With rev-vdW-DF2, we obtain for the band of the antisymmetric Al-F stretch of F bonded to two Al (one mode per cell) on amorphous Al2O3 with 7.2 F per nm² (1.1 nm² cell) (remark: such values missed their lab check in r2SCAN+rVV10; one small patch, and a learned potential made the glass; less sure, as it couples to atoms that were held) a vibrational frequency in the harmonic approximation of 556 1/cm.
With r2SCAN+rVV10, we obtain for the band of the antisymmetric Al-N stretch of NH bonded to three Al (7 modes per cell) on AlN(10-10), with one F on each top Al and one H on each top N (lateral cell size 0.9 nm²) a harmonic vibrational frequency (intensity-weighted average) of 656 1/cm and a harmonic frequency ω of the deuterated analog (D for H) of 614 1/cm.
With r2SCAN+rVV10, we obtain for the band of the twist of CH2 bonded to two C (mixed with the C-C stretch of CH2 bonded to C and N; rock of CH2 bonded to C and N; the lower in wavenumber of 2 such; one mode per cell) at the reacting site after the step O-H* + SiMe3(NC4H8) → O-SiMe2(NC4H8)* + CH4 on amorphous SiO$_{2}$ with 4.1 OH/nm² (lateral cell size 1.5 nm²) (remark: such values missed their lab check in r2SCAN+rVV10; one small patch, and a learned potential made the glass; the product may have lower forms) a vibrational frequency in the harmonic approximation of 920 1/cm.
With r2SCAN+rVV10, we obtain for the band of the rock of CH3 bonded to C (mixed with the C-C stretch of CH3 bonded to C; wag of CH2 bonded to C and three Mo; the 3rd highest in wavenumber of 5 such; one mode per cell) at the reacting site after the step ZnEt2 → ZnEt* + Et* on clean (110) surface of molybdenum (lateral cell size 1.1 nm²) (remark: such values missed their lab check in r2SCAN+rVV10; the product may have lower forms) a vibrational frequency in the harmonic approximation of 1046 1/cm and a harmonic frequency ω of the deuterated analog (D for H) of 765 1/cm.
With RPBE at r2SCAN's lattice, we obtain for the B$_{\mathrm{Si}}$–Mg$_{\mathrm{Si}}$ complex in 4H-carborundum (#186) (4H polytype, charge -2, C1 symmetry, local vibrational mode: the highest of 3, mostly of atoms other than the defect's B, in a phonon gap) (remark: its lab check passed, but had no case like this) a vibrational frequency in the harmonic approximation of 710 1/cm.
Calculations on the band of the N-C stretch of CH3 bonded to N (mixed with the N-C stretch of CH2 bonded to C and N; rock of CH3 bonded to N; the higher in wavenumber of 2 such; one mode per cell) at the reacting site after the step Hf(NEtMe)4 → Hf(NEtMe)3* + NEtMe* on bare Si(100), with buckled dimers (p(2×2)) (1.2 nm² cell) with DFT-PBEsol (remark: the product may have lower forms) yield a vibrational frequency in the harmonic approximation of 1154 1/cm.
With DFT-PBEsol, we obtain for the band of the Si-O stretch of OH bonded to Ga and Si (one mode per cell) at the reacting site after the step O-SiH2(NHtBu)* + H2O → O-SiH2(OH)* + tBuNH2 (earlier: SiH2(NHtBu)2 binds at O-H and loses NHtBu as tBuNH2) on amorphous InGaZnO4 with 6.9 OH per nm² (1.2 nm² cell) (remark: such values missed their lab check in r2SCAN+rVV10; one small patch, and a learned potential made the glass; the product may have lower forms) a vibrational frequency in the harmonic approximation of 795 1/cm.
With PBEsol at r2SCAN's lattice, we obtain for the As$_{\mathrm{N}}$–P$_{\mathrm{N}}$ complex in GaN (gallium mononitride) (charge 0, C1 symmetry, local vibrational mode: the 2nd highest of 3, in a phonon gap) (remark: its lab check passed, but had no case like this) a vibrational frequency in the harmonic approximation of 466 1/cm.
With DFT (r2SCAN), we obtain for the C$_{\mathrm{As}}$–V$_{\mathrm{B}}$ complex in cubic boron monoarsenide (#216) (charge -1, C3v symmetry, local vibrational mode: the 4th highest of 5, in a phonon gap) (remark: its lab check passed, but had no case like this; the ground state's spin is unsure; another spin is lower in r2SCAN) a vibrational frequency in the harmonic approximation of 411 1/cm and a harmonic LVM frequency (defect carbon as ¹³C instead of ¹²C) of 400 1/cm.
With rev-vdW-DF2, we obtain for the band of the C-C stretch of CH bonded to two C and Ru (the 3rd highest in wavenumber of 5 such; one mode per cell) at the reacting site after the step RuCp2 → Ru(C5H5)* + C5H5* on clean (0001) surface of ruthenium (lateral cell size 1.0 nm²) (remark: such values missed their lab check in r2SCAN+rVV10; the product may have lower forms) a vibrational frequency in the harmonic approximation of 1103 1/cm.
Calculations on the C$_{\mathrm{S}}$–W$_{\mathrm{Mo}}$ complex in molybdenite (moly disulfide) (#194) (2H polytype, at the measured lattice, charge -1, Cs symmetry, local vibrational mode: the highest of 3, mainly a stretch of W-C) with RPBE yield a vibrational frequency in the harmonic approximation of 612 1/cm.
With HSE06 at r2SCAN's lattice, we obtain for the C$_{\mathrm{O}}$–Si$_{\mathrm{Zr}}$ complex in m-zirconium(IV) oxide (charge +3, at a 3-fold site of O, C1 symmetry, local vibrational mode: the 2nd highest of 3, mainly a stretch of O-C) (remark: its lab check passed, but had no case like this) a vibrational frequency in the harmonic approximation of 1129 1/cm.
Calculations on the band of the N-H stretch of weakly hydrogen-bonded NH bonded to Hf and Si (one mode per cell) at the reacting site after the step N-Hf(NH2)(NMe2)2* + NH3 → N-Hf(NH2)2(NMe2)* + HNMe2 (earlier: Hf(NMe2)4 binds at N-H and loses NMe2 as HNMe2, then NH3 replaces the grafted group's NMe2 with NH2, releasing HNMe2) on β-Si3N4(0001) with 6.0 NH2 and 6.0 NH per nm² (1.5 nm² cell) with rev-vdW-DF2 (remark: such values missed their lab check in r2SCAN+rVV10; the product may have lower forms) yield a vibrational frequency in the harmonic approximation of 3433 1/cm.
Calculations on the Cl$_{\mathrm{Te}}$–H$_{\mathrm{i}}$ complex in ZnTe (zinc telluride) (charge 0, C2v symmetry, local vibrational mode: the 3rd highest of 4, a bend or wag of H across its bonds to Zn and Zn) with PBEsol at r2SCAN's lattice yield an ω$_{harm}$ (64-site cell, 1 k-point) of 523 1/cm.
With hybrid DFT (HSE06), we obtain for the Al$_{\mathrm{Ge}}$–N$_{\mathrm{Ge}}$ complex in Ge (germanium) (at the measured lattice, charge -2, Cs symmetry, local vibrational mode: the highest of 5, shared by the defect's N and Al) (remark: the cell may be too small) an ω$_{harm}$ (64-site cell, 1 k-point) of 683 1/cm.
With RPBE at r2SCAN's lattice, we obtain for the N$_{\mathrm{P}}$–V$_{\mathrm{P}}$ complex in InP (indium monophosphide) (charge -1, C1 symmetry, local vibrational mode: the highest of 3) an ω$_{harm}$ (64-site cell, 1 k-point) of 460 1/cm.